According to HISS, monoclinic Ta2 Ti1 W8 (space group C2/m) has an atomic volume of 16.0 Å3/atom.
At the DFT (PBEsol) level, trigonal Cs1 Ge1 I6 Sb1 (space group P312) shows a ΔE_f of -0.80 eV atom⁻¹.
According to DFT-LDA, tetragonal In1 S1 (space group I4/mmm) has an electronic DOS in a window of about ±0.2 eV centered on the Fermi energy of 0.081 states/eV per atom.
At the DFT-LDA level, Zr2N2O (space group I4/mmm) (remark: doubtful) shows a harmonic average of the effective mass of holes over crystal directions of 0.739 m0.
At the SevenNet-0 (machine-learned potential) level, rhombohedral B2 Ba2 Co1 O6 (space group R-3m) (+2.4% biaxial strain in the (0001) plane) shows an E_strain of 11.78 meV/atom and a mean in-plane stress (negative in compression) of 5.944 GPa.
According to HSE06+D3, hexagonal I3 Lu1 (space group P63/m) has an atomic volume of 46.7 Å3/atom.
At the M11-L level, LiVSe2 (space group R3m) shows an effective mass of electrons of 1.00 m0.
According to DFT (PBEsol), Rh7Sn (space group Fm-3m) has an a-axis lattice constant of 7.682 angstrom, a crystallographic density D_x of 12.29 g/cm³ and an average nearest-neighbor distance of 2.716 angstrom.
At the TM level, orthorhombic Ag2 Cd1 Se2 Si1 Te2 (space group Fmm2) shows a theoretical band gap of 0.23 eV.
According to TASK, monoclinic C6H10O6 (space group C2) (at 4 GPa) has a harmonic average of the effective mass of holes over crystal directions of 2.166 m0.
At the v2-sregTM level, Ge3Pb8C (space group P3m1) shows an electronic DOS in a window of about ±0.4 eV centered on the Fermi energy of 0.312 states/eV per atom.
According to PBEsol+SOC, tetragonal Al4 Nb2 Y1 (space group I4/mmm) has an electronic DOS in a window of about ±0.2 eV centered on the Fermi energy of 0.559 states/eV per atom.